Calculated properties

Calculations on HfTiWC2 (space group R3m, No. 160) with DFT-PBEsol yield an electronic density of states near the Fermi level (within about 0.2 eV) of 0.330 states/eV per atom.

Calculations on Ti2PtAl (space group P3m1, No. 156) (lattice fixed to that of Ti2CuAl) with PBE+rVV10L yield an electronic density of states near the Fermi level (within about 0.2 eV) of 0.719 states/eV per atom.